Calculated properties

## clean Cu(111) + 13.7 Br/nm², recoil ejection of CuBr from the surface, outward kick normal to the surface on all of CuBr including shared ligands, 3 Cu-Br and 1 Br-Cu bonds to the surface, Cu 1.39 Å below the highest atom, A = 0.66 nm², T = 0 K
r²SCAN results
pre-recoil average Bader net charge of the copper atoms bonded to it: 0.60 e